Calculated properties

## ruthenium monosilicide (RuSi) [Pm-3m, no. 221], tungsten-on-silicon substitution (WSi)
r²SCAN results
remark: not checked against measurements; may not be converged with the cell's size
W impurity formation energy, referenced to bulk W and bulk Si: 2.83 eV

## amorphous As2Se3, one H2 molecule, at one cell's lowest site, centred 3.15 Å from the nearest atom of the undisturbed glass, closest contact H to As 3.14 Å
PBE0-D3(BJ) on r2SCAN+rVV10 geometries results
remark: not checked against measurements; a learned potential made the glass
solution energy (relative to the free gas, negative if bound): -0.16 eV

## single interstitial Ga atom in a-Al3O3N, q = +1, E_F = E_g/2 above the VBM, average of the lowest-energy sites of all cells
DD-PBE0 on r2SCAN geometries results
remark: not checked against measurements; a learned potential made the glass
solution energy (atomic Ga reference): -1.53 eV

## trinickel silicide (Ni3Si) [Pm-3m, no. 221], osmium-on-nickel substitution (OsNi), chemical-potential range limited by precipitation of the pure elements or by vacancies forming spontaneously, without other compounds as competing phases
optB86b-vdW on r2SCAN geometries results
remark: not checked against measurements
solution energy of Os under Ni-rich conditions, relative to bulk Os: 1.32 eV
solution energy of Os under Si-rich conditions, relative to bulk Os: 0.71 eV

## nickel disilicide (NiSi2) [Fm-3m, no. 225], indium-on-nickel substitution (InNi)
RPBE on r2SCAN geometries results
remark: not checked against measurements
In impurity formation energy, referenced to bulk In and bulk Ni: 4.88 eV

## TiB2 [P6/mmm], F trapped at a vacancy of B, F next to 3 Ti and 4 B, including the vacancy's formation, F taken from F2 gas, removed B referred to the pure element
r2SCAN+rVV10 on rescaled r2SCAN geometries results
remark: not checked against measurements
E_sol (no ZPE): 3.40 eV
solution energy with zero-point vibrational energy (ZPVE) evaluated at the r2SCAN level: 3.45 eV

## molybdenum monocarbide (MoC) [P-6m2, no. 187], gallium-on-carbon substitution (GaC)
RPBE on r2SCAN geometries results
remark: not checked against measurements
Ga impurity formation energy, referenced to bulk Ga and diamond: 4.86 eV

## trimolybdenum silicide (Mo3Si) [Pm-3n, no. 223], cobalt-on-silicon substitution (CoSi), chemical-potential range limited by precipitation of the pure elements or by vacancies forming spontaneously, without other compounds as competing phases
PBEsol on r2SCAN geometries results
remark: not checked against measurements
solution energy of Co under Mo-rich conditions, relative to bulk Co: 0.14 eV
solution energy of Co under Si-rich conditions, relative to bulk Co: 1.62 eV

## ordinary-density a-SiO2 from a bond-switching model, with one extra Ni atom, q = +1, E_F = E_g/2 above the VBM, average of the lowest-energy sites of all cells
r2SCAN+rVV10 on r2SCAN geometries results
remark: not checked against measurements; the glass is a bond-switching model
solution energy with bulk nickel as the reference state: 2.35 eV
solution energy (atomic Ni reference): -2.50 eV

## NbB2 [P6/mmm], Sb on B's site
r²SCAN results
remark: not checked against measurements; the ideal crystal is unstable in this method
Sb impurity formation energy, referenced to bulk Sb and bulk B: 9.59 eV

## titanium carbide (TiC) [Fm-3m, no. 225], niobium in an interstitial position (Nb_i)
optB86b-vdW on r2SCAN geometries results
remark: not checked against measurements; it pushes an atom of Ti off its site
E_sol(Nb) vs. bulk Nb: 7.93 eV

## divanadium nitride (V2N) [P-31m, no. 162], iridium-on-nitrogen substitution (Ir_N), most stable of the symmetry-inequivalent sites, chemical-potential limits from the pure elements or the onset of spontaneous vacancies, other compounds neglected
r²SCAN results
remark: not checked against measurements
solution energy of Ir under V-rich conditions, relative to bulk Ir: 3.03 eV
solution energy of Ir under N-rich conditions, relative to bulk Ir: 6.31 eV

## an extra Au atom in amorphous Ta4N, relaxed from the largest voids, mean over sites
RPBE on r2SCAN geometries results
remark: not checked against measurements; a learned potential made the glass
solution energy with bulk gold as the reference state: -0.32 eV

## single interstitial Zn atom in a-Ta50C25N25, relaxed from the largest voids, site-averaged
r²SCAN results
remark: not checked against measurements; a learned potential made the glass
solution energy with bulk zinc as the reference state: 1.00 eV

## non-crystalline LaAlO3, one Ne atom, most stable site in a single supercell, center 2.43 Å from the nearest unperturbed host atom, shortest guest–host distance d(Ne–O) = 2.57 Å
r2SCAN+rVV10 results
remark: not checked against measurements; a learned potential made the glass
solution energy (relative to the free gas, negative if bound): 0.34 eV
zero-point energy (ZPE) contribution to the energy of solution: 0.04 eV

## an extra Ta atom in hydrogenated amorphous silicon nitride (SiN:H) with 20% H, charge +2, Fermi level at mid-gap, mean over cells' lowest sites
r2SCAN+rVV10 on r2SCAN geometries results
remark: not checked against measurements; the glass is a bond-switching model; the glass settled further in some cells
solution energy with bulk tantalum as the reference state: 3.11 eV
solution energy (atomic Ta reference): -5.19 eV